Simulation summary

With PBEsol, we obtain for Co<sub>2</sub>P<sub>2</sub>SeS (space group P2<sub>1</sub>, monoclinic) a ΔE<sub>f</sub> of -0.6 eV atom⁻¹.

With rev-vdW-DF2, we obtain for Ca3Y (space group Pm-3m) a wavenumber of the lowest-lying optical phonon at the Brillouin zone centre (negative if imaginary) of 114.6 1/cm.

Calculations on Ag<sub>4</sub>OSe (space group P4mm, tetragonal) with HSE06 yield a ρ<sub>calc</sub> of 6.190 g/cm^3, a mean NN distance of 2.214 angstrom, a lattice parameter along the a axis of 5.883 angstrom, a unit-cell edge length c of 4.081 angstrom and a mean bond length between the O site and its 4 nearest neighbours of 2.156 angstrom.

With PBEsol, we obtain for SrCaAgP (space group F-43m, cubic) a calculated band gap of 0.0 eV.

Calculations on Pd3In2 (space group P-3m1) with MS1 (remark: doubtful: it includes the strain energy of another functional's geometry) yield a ΔE<sub>f</sub> of -0.4 eV atom⁻¹.

Calculations on CsRbLa<sub>2</sub>O<sub>4</sub> (space group P-6m2, hexagonal) with SevenNet-0 (machine-learned potential) yield a C44 of 13.58 GPa, a VRH Poisson's ratio of 0.322, a polycrystalline longitudinal sound velocity of 4.139 km s⁻¹, a transverse acoustic velocity v<sub>T</sub> in polycrystalline form of 2.121 km s⁻¹ and an elastic Debye temperature θ<sub>D</sub> of 257.3 K.

With HSE06, we obtain for PtB<sub>2</sub>O<sub>4</sub> (space group C2/c, monoclinic) (remark: doubtful: it includes the strain energy of another functional's geometry) a ΔE<sub>f</sub> of -1.7 eV atom⁻¹.

Calculations on In<sub>4</sub>AuCu (space group I422, tetragonal) with r2SCAN yield an average volume per atom of 21 A^3/atom.